DFT results

crystal  case  theory  remark  result
otherwise H-saturated Si(110)  reaction SiH3Cl(g) → SiH3* + Cl* (dissociative adsorption) at two top atoms that surface each other across a trough (bare Si and bare Si), 1.25 nm² cell  transition-state theory on HSE06-D3(BJ)//r2SCAN+rVV10  r2SCAN+rVV10 missed its lab check on barriers  log10 k (s⁻¹) for barrier crossing from the adsorbed state, 800 °C 10.0; log10 k (s⁻¹) for barrier crossing from the adsorbed state, 1000 °C 10.3
(001)-(2×1) surface of Si with a Ge surface layer one atom thick, clean away from the reaction site  reaction Ge2H5* → GeH2* + GeH3* (decomposition of an adsorbed fragment; the group's GeH3 moves to a surface Ge atom that is three or more bonds from its site, and its Ge atom bonds to a surface Ge atom that is bonded to its site) at the two atoms of one dimer (Ge-Ge2H5 and Ge-H), 2.36 nm² cell  transition-state theory on r2SCAN+rVV10  this method missed its lab check on barriers; a lower path may exist; other bonds change too  base-10 logarithm of the barrier-crossing rate constant in s⁻¹ at 400 °C -2.8; base-10 logarithm of the barrier-crossing rate constant in s⁻¹ at 600 °C 1.1; base-10 logarithm of the barrier-crossing rate constant in s⁻¹ at 800 °C 3.5; base-10 logarithm of the barrier-crossing rate constant in s⁻¹ at 1000 °C 5.2
α-cristobalite SiO2(101) with 4.9 single silanols per nm²  reaction Ge-O-H* + Hf(NMe2)4 → Ge-O-Hf(NMe2)3* + HNMe2 (next cycle's ligand exchange; following O-H* + GeCl4 → O-GeCl3* + HCl and then O-GeCl3* + H2O → O-GeCl2(OH)* + HCl and then O-GeCl2(OH)* + H2O → O-GeCl(OH)2* + HCl and then O-GeCl(OH)2* + H2O → O-Ge(OH)3* + HCl; the grafted Ge is bonded to one O of the surface), 1.63 nm² cell  transition-state theory on r2SCAN+rVV10  this method missed its lab check on barriers; a barrierless path may exist; a lower path may exist  log10 k (s⁻¹) for barrier crossing from the adsorbed state, 100 °C 11.3; log10 k (s⁻¹) for barrier crossing from the adsorbed state, 200 °C 11.7; log10 k (s⁻¹) for barrier crossing from the adsorbed state, 300 °C 12.0; log10 k (s⁻¹) for barrier crossing from the adsorbed state, 400 °C 12.2